At the HSE06 hybrid DFT level, a substitutional yttrium atom (YC) in cubic diamond (carbon) (charge +2, spin 3/2, about C3v symmetry, nucleus: C with 4 C at 1.52 to 1.54 Å, 3.62 Å from the atom with the most spin, mean of 3 alike) (remark: the ground state is unsure) shows a ¹³C hyperfine tensor eigenvalue with the smallest absolute value of 3.30 MHz, an intermediate-magnitude principal value of the ¹³C hyperfine tensor of 3.45 MHz, a ¹³C hyperfine principal value A_zz (largest in magnitude) of 5.64 MHz and a core contribution to A_iso(¹³C) of -0.60 MHz.